Calculated properties

Formula  Space group  Functional  Result
antiperovskite La3InO  -  r²SCAN+rVV10  E_f -1.63 eV/atom
Mg4Ag3In2  C2/m  r²SCAN  plasma frequency 6.64 eV; root-mean-square Fermi velocity 10.5 ×10⁵ m/s; bulk resistivity × electron mean free path 12.3 ×10⁻¹⁶ Ω m²; minimum unscreened plasma frequency 6.33 eV; largest intraband plasma frequency 6.83 eV; resistivity × MFP along the best axis 11.5 ×10⁻¹⁶ Ω m²